crystal  symmetry  case  theory  remark  result
CdZn3S3Te  No. 156  P = 2 GPa  Stillinger-Weber (force field)  -  volume per atom 22.8 Å^3/atom
LiLuOS  P4/nmm  on the lattice of LiLaOS  HSE06  -  calculated E_gap 3.58 eV
W4Se3STe4  Cm  -  r²SCAN+D3(BJ)  doubtful  average electron effective mass 0.57 m0
Mg2Ga2S2Se3  No. 164  -  HSE06+D3  -  volume per atom 22.1 Å^3/atom
ordered GaTe0.5Se0.5  No. 166  -  PBEsol  -  density of states within about 0.2 eV of the Fermi energy 0.400 states/eV per atom; Fermi velocity averaged over the Fermi surface 9.595 10⁵ m/s; Voigt–Reuss–Hill shear modulus 22.90 GPa; Young's modulus (Voigt–Reuss–Hill average) 61.17 GPa; stiffness matrix element C11 91.67 GPa; stiffness matrix element C12 46.87 GPa
Zn4NiAu  No. 123  -  PBEsol  -  lowest zone-centre optic mode frequency (negative when imaginary) 75.92 1/cm
SnSi3CGe3  No. 38  -  mBEEF  -  density of states within about 0.2 eV of the Fermi energy 0.232 states/eV per atom
RbVCl3  P63/mmc  on the lattice of CsVCl3  WC  -  total magnetic moment per atom 0.60 μB/atom